Computed values

Within HSE06, F on O's site in amorphous In-Zn oxide (In:Zn = 1:2) (mean over sites) (remark: a learned potential made the glass; not checked against measurements; some of the neutral vacancies are shallow in r2SCAN, and may ionise in a larger cell) is found to have a Fermi level, counted upwards from the conduction band minimum, at which the ion takes two electrons and parts into a neutral O vacancy and a distant ion (charge +1) of 0.71 eV.